[PBEsol] ordered Sc₀.₅Al₀.₅N (space group P3m1, trigonal), -1.5% uniaxial strain along [11-20]: wavenumber of the lowest-lying optical phonon at the Brillouin zone centre (negative if imaginary) = 199.2 cm-1, mean κ_lat (T = 300 K) = 70.88 W m⁻¹ K⁻¹, phonon thermal conductivity κph in the plane normal to c at 300 K = 77.58 W m⁻¹ K⁻¹, lattice thermal conductivity parallel to c (300 K) = 57.48 W m⁻¹ K⁻¹, isotropic average of the lattice thermal conductivity tensor at 300 K in the absence of isotopic disorder = 70.92 W m⁻¹ K⁻¹
[HSE06] ScAl₂ (space group P6/mmm, hexagonal): wavenumber of the lowest-lying optical phonon at the Brillouin zone centre (negative if imaginary) = 147.6 cm-1
[GFN1-xTB (tight binding)] SnGe (space group P3m1), -0.75% biaxial strain in the (11-20) plane: wavenumber of the lowest-lying optical phonon at the Brillouin zone centre (negative if imaginary) = 26.12 cm-1
[r2SCAN] BaTiF6 (space group Cmme), on the lattice of BaZrF6: wavenumber of the lowest-lying optical phonon at the Brillouin zone centre (negative if imaginary) = -179.2 cm-1
[r2SCAN] SrCa2LaNi (space group P4/mmm), -2.25% biaxial strain in the (100) plane, other dimensions held: wavenumber of the lowest-lying optical phonon at the Brillouin zone centre (negative if imaginary) = 50.21 cm-1
[PBEsol] BaMgS₂O₈ (space group R3̄, rhombohedral), +1.2% biaxial strain in the (10-10) plane: wavenumber of the lowest-lying optical phonon at the Brillouin zone centre (negative if imaginary) = 83.68 cm-1, mean electronic dielectric constant ε∞ = 2.782, directionally averaged long-wavelength refractive index = 1.668
[r²SCAN+D3(BJ)] TiSnSe₄ (space group P3̄m1, trigonal): wavenumber of the lowest-lying optical phonon at the Brillouin zone centre (negative if imaginary) = 23.33 cm-1
[PET-OMAD-S (machine-learned potential)] BaRh2Sn (space group R-3m), +1.5% uniaxial strain along [0001], other dimensions held: wavenumber of the lowest-lying optical phonon at the Brillouin zone centre (negative if imaginary) = 61.98 cm-1
[HSE06] YPdZn₂Al (space group Imm2, orthorhombic): wavenumber of the lowest-lying optical phonon at the Brillouin zone centre (negative if imaginary) = 99.96 cm-1
[MACE-MPA-0 (machine-learned potential)] LaCu4In (space group F-43m): wavenumber of the lowest-lying optical phonon at the Brillouin zone centre (negative if imaginary) = 85.45 cm-1
[PBEsol] Ca3Al2Te6 (space group R3), -3% biaxial strain in the (0001) plane, other dimensions held: wavenumber of the lowest-lying optical phonon at the Brillouin zone centre (negative if imaginary) = 30.84 cm-1
[SevenNet-0 (machine-learned potential)] Heusler MnNi₂Sb: wavenumber of the lowest-lying optical phonon at the Brillouin zone centre (negative if imaginary) = 98.10 cm-1
[PET-OMat-S (machine-learned potential)] L12 TaRh₃ (space group Pm3̄m, cubic), +2.25% shear strain between [110] and [001]: wavenumber of the lowest-lying optical phonon at the Brillouin zone centre (negative if imaginary) = 116.4 cm-1
[MACE-MPA-0 (machine-learned potential)] V2B3 (space group Cmcm), -2% biaxial strain in the (001) plane: wavenumber of the lowest-lying optical phonon at the Brillouin zone centre (negative if imaginary) = 184.4 cm-1
[PBEsol] ordered Ga₀.₇₅Al₀.₂₅As₀.₅Sb₀.₅ (space group P3m1, trigonal), -2% biaxial strain in the (11-20) plane: wavenumber of the lowest-lying optical phonon at the Brillouin zone centre (negative if imaginary) = 32.48 cm-1
[r2SCAN] Sr2Ca2SbBiO (space group I4mm), +2% uniaxial strain along [001], other dimensions held: wavenumber of the lowest-lying optical phonon at the Brillouin zone centre (negative if imaginary) = 63.80 cm-1
[PBEsol] CrRh₄ (space group I4/m, tetragonal), -1% uniaxial strain along [100]: wavenumber of the lowest-lying optical phonon at the Brillouin zone centre (negative if imaginary) = 166.2 cm-1
[MACE-MPA-0 (machine-learned potential)] Heusler TiFe₂Ga: wavenumber of the lowest-lying optical phonon at the Brillouin zone centre (negative if imaginary) = 222.5 cm-1
[optB88-vdW] YVN2 (space group P63/mmc): wavenumber of the lowest-lying optical phonon at the Brillouin zone centre (negative if imaginary) = 100.1 cm-1
[PET-OMat-S+D3(BJ) (machine-learned potential)] WMo2S4Te2 (space group Cm): wavenumber of the lowest-lying optical phonon at the Brillouin zone centre (negative if imaginary) = 101.0 cm-1
[r2SCAN] CaOsO₄ (space group I4₁/a, tetragonal): wavenumber of the lowest-lying optical phonon at the Brillouin zone centre (negative if imaginary) = -61.23 cm-1
[HSE06] cubic perovskite BaMoO₃ (space group Pm3̄m, cubic), -2% uniaxial strain along [111]: wavenumber of the lowest-lying optical phonon at the Brillouin zone centre (negative if imaginary) = 140.7 cm-1
[WC] Mg₂Si (space group Fm3̄m, cubic), -1.2% uniaxial strain along [001]: wavenumber of the lowest-lying optical phonon at the Brillouin zone centre (negative if imaginary) = 257.9 cm-1
[PET-OMat-S (machine-learned potential)] Sc₆As₂PSe₃ (space group C2/m, monoclinic): wavenumber of the lowest-lying optical phonon at the Brillouin zone centre (negative if imaginary) = 90.69 cm-1